Simulation summary

We ran DFT-PBEsol on a (001) film of FeSi (about 9 Å thick, with Ni for the outermost Fe) and found that its density of states N(E) averaged over approximately EF ± 0.2 eV is 0.552 states/eV per atom.

We ran DFT-PBE on the (100) surface of ZrO2 (P42/nmc) (9.0 Å film) (remark: doubtful: it includes the strain energy of another functional's geometry) and found that its surface energy per unit area is 1.38 J m-2. As measured, ZrO2 (tetragonal, P42/nmc) has a mean surface energy of 0.9 J/m² (nanostructure, surface enthalpy, nanocrystalline samples, area from XRD crystallite size, oxide melt solution calorimetry).

We ran PET-OMAD-S (machine-learned potential) on ZrTiTa12 (R-3, rhombohedral) and found that its ΔHf is 0.03 eV per atom.

We ran DFT-HSE06 on a sheet of Sb2Te3 (R-3m, rhombohedral) (1 layer) and found that its electron affinity (EA) is 4.09 eV.

When a neutral Zr(i) center in HfZr3O8 (I-42m, tetragonal) (24-atom cell, from the pure elements) is calculated with DFT-PBEsol, the formation energy E_f is 2.39 eV.

When Al3GaP2As2 (Fmm2) is calculated with DFT-HSE06, the computed electronic band gap is 1.96 eV.

We ran DFT-PBEsol on Zr3TiPd4Sn4 (P-43m, cubic) and found that its compression modulus is 132 GPa.

When CuIn4 (Ccce) is calculated with PET-OMAD-S (machine-learned potential), the compression modulus is 52 GPa.

When a (010)-oriented surface of Ti5C2N3 (Immm, orthorhombic) (6.4 Å film) is calculated with DFT-PBE, the density of states N(E) averaged over approximately EF ± 0.2 eV is 0.340 states/eV per atom.

We ran DFT-r2SCAN on Pd4SeS7 (R3, rhombohedral) (remark: doubtful: it includes the strain energy of another functional's geometry) and found that its ΔHf is -0.28 eV per atom.

We ran DFT-PBEsol on a (10-10)-oriented surface of Pd3PtTe4 (P-3m1, trigonal) (3.6 Å film) and found that its ⟨dNN⟩ is 2.693 Å, its distance between the top and bottom atomic planes of the slab is 1.984 Å and its shortest nearest-neighbor distance is 2.688 Å.

When a Ta(Ti) center in rock salt TiN (1 in 16) is calculated with DFT (LDA), the density of states N(E) averaged over approximately EF ± 0.4 eV is 0.407 states/eV per atom.

When a neutral V(C) center in ZnCdC2O6 (R-3, rhombohedral) (40-atom cell) is calculated with PBEsol+D3(BJ), the net spin magnetic moment per cell is 4 Bohr magnetons and the highest spin moment of any atom is 0.962 Bohr magnetons.

When a (11-20)-oriented surface of EuZn2PAs (P3m1, trigonal) (8.2 Å film) is calculated with DFT-PBEsol, the workfunction is 3.25 eV.

When a (001)-oriented surface of scheelite-type ZrSiO4 (13.3 Å film) is calculated with PBE+rVV10L, the E_vac − E_VBM is 7.42 eV.

When Sc3Ga2N5 (I4/mmm, tetragonal) is calculated with PET-OMAD-S (machine-learned potential), the cell volume per atom is 10.6 Å³/atom.